Calculated properties

At the DD-RSH-CAM level, a Ga-on-Sn substitution in Li2SnGeS4 in No. 8 (1/4 substitution) (remark: doubtful: a hybrid seldom loses a moment, so this one has probably kept a false state from its start) shows a calculated widest DOS gap near the Fermi level EF of 1.226 eV, a calculated E_gap (HOMO-LUMO) of 0.000 eV, a cell spin magnetic moment of 0.000 Bohr magnetons and a highest spin moment of any atom of 0.000 Bohr magnetons.
At the HSE level, the (110) surface of RhAg3Zn4 in P4/mmm (8.6 Å film) shows a calculated bandgap energy of 0.00 eV.
According to HSE, a Br-on-Cl substitution in Tl2PtCl6 in No. 225 (1/24 substitution) has a calculated widest DOS gap near the Fermi level EF of 2.915 eV and a calculated E_gap (HOMO-LUMO) of 2.915 eV.
At the BLYP level, a neutral Ir antisite on the Al site in Ir3InAl2 in No. 123 (24-atom cell, chemical potentials of the pure elements) (remark: doubtful: it includes the strain energy of another functional's geometry) shows an E_f of 3.70 eV.
At the LDA level, a K-on-Sr substitution in Sr2Pt3Sn in No. 166 (1/8 substitution) (remark: doubtful: it includes the strain energy of another functional's geometry) shows a substitution energy of 1.35 eV.
At the r²SCAN level, a neutral Ba-site vacancy in BaMg2S3 in No. 71 (supercell of 30 atoms) (remark: doubtful) shows a cell spin magnetic moment of 1.926 Bohr magnetons.
According to HSE, the (100) surface of Ir2Si in Pnma (13.1 Å film) has an E_vac − EF of 4.92 eV.
At the BLYP level, the (110) face of post-perovskite CaIrO3 (film 9.0 angstroms in thickness) (remark: doubtful: it includes the strain energy of another functional's geometry) shows a surface energy γ of 1.43 J/m2.
At the HISS level, the (100) face of UAsS in No. 129 (film 3.8 angstroms in thickness) shows a highest spin moment of any atom of 1.890 Bohr magnetons.
At the HISS level, the (100) face of Sn2Te5 in No. 12 (film 17.5 angstroms in thickness) shows a calculated minimum direct energy gap of 1.448 eV.
According to vdW-DF-C09, a neutral Zr antisite on the Au site (next to 5 Au, 1 Sc and 4 Zr) in ScZr2Au6 in No. 12 (supercell of 27 atoms) has a D(E) averaged from about 0.4 eV below to about 0.4 eV above EF of 0.575 states/eV per atom.
According to LDA, P2Se3 in No. 12 (remark: doubtful: it includes the strain energy of another functional's geometry) has a ΔHf of 0.04 eV/atom.
According to GGA-PBEsol, the (001) face of LuBiO4 in No. 13 (film 10.8 angstroms in thickness) has a mean NN distance of 2.072 Å, a distance between the top and bottom atomic planes of the slab of 10.43 Å and a minimum distance between any two atoms of 2.003 Å.
At the HSE level, the (11-20) face of Co3Zn in No. 187 (film 7.5 angstroms in thickness) shows a calculated bandgap energy of 0.00 eV.
At the PBEsol+D3 level, Zn2SbPI2 in No. 6 (remark: doubtful: the gap is so narrow that the bands may be crossed or inverted) shows a calculated bandgap energy of 0.13 eV.
According to HSE, CdZn3SeS2Te in No. 44 has a mean bond length at the S site for 4-fold coordination of 2.440 Å.
According to GGA-PBEsol, the (100) surface of TaNi2Al5 in I4/mmm (5.9 Å film) has a calculated bandgap energy of 0.00 eV.
According to SevenNet-l3i5 (machine-learned potential), the (100) face of WTiO4 in No. 18 (film 11.6 angstroms in thickness) has a surface energy γ of 1.21 J/m2.
At the GGA-PBEsol level, a neutral Si antisite on the Ge site (site 2 of 2) in Sn5Ge2Si5 in No. 156 (supercell of 36 atoms) shows a D(E) averaged from about 0.4 eV below to about 0.4 eV above EF of 0.116 states/eV per atom.
At the LDA level, a neutral C-site vacancy in Sn3Ge4C in No. 156 (supercell of 32 atoms) shows a D(E) averaged from about 0.4 eV below to about 0.4 eV above EF of 0.242 states/eV per atom.
According to MS-PBEl, a Hf-on-Mo substitution in MAX-phase Mo2GaC (1/16 substitution) (remark: doubtful: it includes the strain energy of another functional's geometry) has a substitution energy of -1.51 eV.
According to BLYP, a P-on-S substitution in Mg4STe3 in No. 25 (1/4 substitution) (remark: doubtful: it includes the strain energy of another functional's geometry) has a substitution energy of 2.72 eV.
According to r²SCAN, Pb substituting for As (5-fold site) in Ba2Ag4SbAs3 in C222 (1 in 9) (remark: doubtful: it includes the strain energy of another functional's geometry) has a substitution energy of 1.16 eV.
According to r²SCAN, Fr3YLu2S6 in No. 12 (remark: doubtful) has an effective mass of electrons of 0.44 mₑ.